Computed values

| Compound | Symmetry | Case | Theory | Remark | Activation energy of diffusion with equilibrium vacancies (W-rich) [eV] | Activation energy of diffusion with equilibrium vacancies (C-rich) [eV] |
|---|---|---|---|---|---|---|
| hexagonal WC | No. 187 | vacancy-mediated vanadium diffusion, W-site species + V_W pair, chemical-potential range cut off by elemental precipitation or spontaneous vacancies, stability against other compounds not imposed | RPBE on r2SCAN geometries | the same calculation in r2SCAN missed its lab check; diffusion in real samples may be far faster | 9.49 | 9.08 |